compound; symmetry; method; result
Zn5Mg2; Ibam; r²SCAN; "ε1 at 633 nm -29; imaginary permittivity ε″ at 633 nm 36"
Cu4YCaSi4; P4/mmm; r²SCAN; formation energy -0.53 eV/atom